Hf₃VP₄ (P3m1)
functional: SevenNet-l3i5 (machine-learned potential)
remark: without LO-TO splitting
ω_max(Γ): 382 cm⁻¹